{"formula": "Cd2SnGeO6", "sg": "R3", "case": "temperature: 300, bands: hse06, carriers: electrons, doping: 19", "xc": "AMSET (r²SCAN's bands fitted to HSE06's, with spin-orbit coupling)", "mobility of electrons at 300 K by AMSET [cm²/(V s)]": 213, "mobility of electrons at 300 K by AMSET along the second-best axis [cm²/(V s)]": 214, "share of polar phonons in the pure crystal's scattering of electrons at 300 K [%]": 94, "rate at which polar phonons scatter electrons in the pure crystal at 300 K [per ps]": 32.9, "mobility with 10¹⁹ electrons per cm³ at 300 K by AMSET [cm²/(V s)]": 178, "conductivity with 10¹⁹ electrons per cm³ at 300 K by AMSET [S/cm]": 285}
{"formula": "NaSiB3", "sg": "Pnma", "case": "temperature: 300, bands: hse06, carriers: electrons, doping: 19", "xc": "AMSET (r²SCAN's bands fitted to HSE06's, without spin-orbit coupling)", "mobility of electrons at 300 K by AMSET [cm²/(V s)]": 144, "mobility of electrons at 300 K by AMSET along the second-best axis [cm²/(V s)]": 138, "share of polar phonons in the pure crystal's scattering of electrons at 300 K [%]": 96, "rate at which polar phonons scatter electrons in the pure crystal at 300 K [per ps]": 23.2, "mobility with 10¹⁹ electrons per cm³ at 300 K by AMSET [cm²/(V s)]": 103, "conductivity with 10¹⁹ electrons per cm³ at 300 K by AMSET [S/cm]": 165}
{"formula": "Ga3SiAs3", "sg": "R3", "case": "temperature: 300, bands: hse06, carriers: electrons, doping: 18", "xc": "AMSET (r²SCAN's bands fitted to HSE06's, without spin-orbit coupling)", "mobility of electrons at 300 K by AMSET [cm²/(V s)]": 1687, "mobility of electrons at 300 K by AMSET along the second-best axis [cm²/(V s)]": 1556, "share of polar phonons in the pure crystal's scattering of electrons at 300 K [%]": 74, "rate at which polar phonons scatter electrons in the pure crystal at 300 K [per ps]": 4.9, "mobility with 10¹⁸ electrons per cm³ at 300 K by AMSET [cm²/(V s)]": 1069, "conductivity with 10¹⁸ electrons per cm³ at 300 K by AMSET [S/cm]": 171}
{"formula": "GaCd2AgTe4", "sg": "I-42m", "case": "temperature: 300, bands: hse06, carriers: electrons, doping: 19", "xc": "AMSET without the carriers' screening of phonons (r²SCAN's bands fitted to HSE06's, with spin-orbit coupling)", "mobility of electrons at 300 K by AMSET [cm²/(V s)]": 767, "mobility of electrons at 300 K by AMSET along the second-best axis [cm²/(V s)]": 747, "share of polar phonons in the pure crystal's scattering of electrons at 300 K [%]": 96, "rate at which polar phonons scatter electrons in the pure crystal at 300 K [per ps]": 20.7, "mobility with 10¹⁹ electrons per cm³ at 300 K by AMSET [cm²/(V s)]": 361, "conductivity with 10¹⁹ electrons per cm³ at 300 K by AMSET [S/cm]": 578}
{"formula": "ordered Mg0.75Cd0.25Sb", "sg": "P21", "case": "temperature: 300, bands: hse06, carriers: electrons, doping: 19", "xc": "AMSET without the carriers' screening of phonons (r²SCAN's bands fitted to HSE06's, without spin-orbit coupling)", "mobility of electrons at 300 K by AMSET [cm²/(V s)]": 224, "mobility of electrons at 300 K by AMSET along the second-best axis [cm²/(V s)]": 236, "share of polar phonons in the pure crystal's scattering of electrons at 300 K [%]": 98, "rate at which polar phonons scatter electrons in the pure crystal at 300 K [per ps]": 27.4, "mobility with 10¹⁹ electrons per cm³ at 300 K by AMSET [cm²/(V s)]": 168, "conductivity with 10¹⁹ electrons per cm³ at 300 K by AMSET [S/cm]": 269}
{"formula": "ZnAs", "sg": "Pbca", "case": "temperature: 300, bands: hse06, carriers: electrons, doping: 19", "xc": "AMSET without the carriers' screening of phonons (r²SCAN's bands fitted to HSE06's, with spin-orbit coupling)", "mobility of electrons at 300 K by AMSET [cm²/(V s)]": 463, "mobility of electrons at 300 K by AMSET along the second-best axis [cm²/(V s)]": 462, "share of polar phonons in the pure crystal's scattering of electrons at 300 K [%]": 96, "rate at which polar phonons scatter electrons in the pure crystal at 300 K [per ps]": 18.1, "mobility with 10¹⁹ electrons per cm³ at 300 K by AMSET [cm²/(V s)]": 329, "conductivity with 10¹⁹ electrons per cm³ at 300 K by AMSET [S/cm]": 528}